First-principles data

We ran BLYP on Ru-site Au (Au_Ru) in tetragonal Ru2IrCuAl2 in P4/mmm, no. 123 (1/8 substitution) and found that its D(E) averaged from about 0.4 eV below to about 0.4 eV above E_F is 0.808 states/eV per atom. When triclinic CdSn5O6 in P1, no. 1 is calculated with r²SCAN+D3(BJ), the a is 5.384 angstrom, the lattice constant b is 5.819 angstrom and the c-axis lattice parameter is 7.632 angstrom. We ran DFT-HSE06 on a (110) slab of MoNi2Zn (thickness ≈ 7 Å) and found that its D(E) averaged from about 0.2 eV below to about 0.2 eV above E_F is 0.421 states/eV per atom. When Mo5Sn in Cmmm is calculated with DFT-r2SCAN, the a is 4.482 angstrom, the lattice constant b is 13.48 angstrom, the c-axis lattice parameter is 3.254 angstrom, the theoretical density is 10.11 g/cc, the average nearest-neighbour interatomic distance is 2.726 angstrom and the mean bond length at the Mo site for 8-fold coordination is 2.764 angstrom. We ran optB88-vdW on the (0001) surface of Sc4Ir2Rh in R-3m (7.3 Å film) (remark: doubtful: it includes the strain energy of another functional's geometry) and found that its surface energy is 1.38 J/m2. When a (001) slab of Co3PtNi2 (thickness ≈ 10 Å) is calculated with DFT-PBEsol, the a is 3.589 angstrom, the lattice constant b is 3.589 angstrom, the average nearest-neighbour interatomic distance is 2.458 angstrom and the thickness excluding van der Waals radii is 8.744 angstrom. When neutral antisite Hf on the Zr sublattice (Hf_Zr) in orthorhombic Hf2ZrTiN2 in Amm2, no. 38 (supercell of 24 atoms) is calculated with DFT-r2SCAN, the D(E) averaged from about 0.4 eV below to about 0.4 eV above E_F is 0.426 states/eV per atom. When the (110) face of tetragonal Ca5Mg4Y in P4/mmm, no. 123 (10.9 Å thin film) is calculated with HSEsol (remark: doubtful: it includes the strain energy of another functional's geometry), the surface energy is 0.59 J/m2. We ran r²SCAN+SOC on the (001) surface of AuSn5P4 in I4/mmm (13.8 Å film) and found that its D(E) averaged from about 0.2 eV below to about 0.2 eV above E_F is 0.359 states/eV per atom. We ran DFT-HSE06 on the (101) face of tetragonal La2Pd2O5 in P4_2/m, no. 84 (8.5 Å thin film) and found that its theoretical energy band gap is 2.09 eV. We ran DFT-r2SCAN on the (001) surface of In2BiTe in Cmcm (15.3 Å film) and found that its average nearest-neighbour interatomic distance is 2.964 angstrom, its vertical distance between the film's topmost and bottommost nuclei is 12.76 angstrom and its minimum distance between any two atoms is 2.906 angstrom. We ran DFT-r2SCAN on triclinic CuAg3Zn2Sn2S8 in P1, no. 1 and found that its theoretical density is 4.718 g/cc, its average nearest-neighbour interatomic distance is 2.362 angstrom, its a is 6.570 angstrom, its lattice constant b is 6.983 angstrom, its c-axis lattice parameter is 7.763 angstrom and its mean bond length at the Cu site for 4-fold coordination is 2.319 angstrom. When orthorhombic ZrSSe in Pnma, no. 62 is calculated with MACE-MPA-0 (machine-learned potential), the volume per atom is 19.0 Å3/atom. We ran DFT-PBEsol on neutral Ar at an interstitial site (Ar_i) in cubic AuSb in Fm-3m, no. 225 (in the antimony-rich limit, using a cell of 32 atoms) (remark: doubtful: the cells may differ in a second way, such as a distortion that only some of them made, so their differences needn't come from the stated change) and found that its defect formation enthalpy ΔH_f is 2.73 eV. When the (010) face of orthorhombic Cu6Zn5Al in Cmmm, no. 65 (6.3 Å thin film) is calculated with r²SCAN+rVV10 (remark: doubtful), the D(E) averaged from about 0.2 eV below to about 0.2 eV above E_F is 0.492 states/eV per atom. We ran DFT-HSE06 on the (110) face of tetragonal RhCo2Ni2Al5 in P4/mmm, no. 123 (6.1 Å thin film) (remark: doubtful) and found that its workfunction is 4.89 eV. When the (110) face of cubic TiVRuSn in F-43m, no. 216 (8.9 Å thin film) is calculated with r²SCAN+D3(BJ), the surface energy is 2.38 J/m2. When the (101) face of tetragonal IrCo4 in I4/m, no. 87 (8.9 Å thin film) is calculated with DFT-PBEsol, the workfunction is 4.64 eV. We ran DFT-r2SCAN on tetragonal SrAu2Al2 in P4/nmm, no. 129 and found that its D(E) averaged from about 0.2 eV below to about 0.2 eV above E_F is 0.408 states/eV per atom. We ran HISS on the (010) surface of Pb6Se5Te in C2/m (19.6 Å film) (remark: doubtful: it includes the strain energy of another functional's geometry) and found that its surface energy is 0.38 J/m2. When monoclinic Ni4Au2Sn7 in C2/m, no. 12 is calculated with DFT-PBEsol, the Debye temperature derived from elastic moduli is 268.2 K. We ran DFT-HSE06 on the (100) face of tetragonal CsPb2F5 in I4/mmm, no. 139 (4.7 Å thin film) (remark: doubtful: the cells may differ in a second way, such as a distortion that only some of them made, so their differences needn't come from the stated change) and found that its VBM depth below vacuum is 6.62 eV. We ran DFT-r2SCAN on a neutral Al vacancy (site 4 of 6) in Ga4Al6P5Sb5 in P1 (40-atom cell, from the pure elements) (remark: doubtful) and found that its defect formation enthalpy ΔH_f is 2.60 eV. We ran DFT-r2SCAN on neutral antisite Zr on the S sublattice (Zr_S) (site 1 of 2) in monoclinic ZrS2I2 in C2/m, no. 12 (supercell of 30 atoms) and found that its total spin moment per cell is 2 Bohr magnetons and its largest local spin magnetic moment μ_spin is 0.904 Bohr magnetons.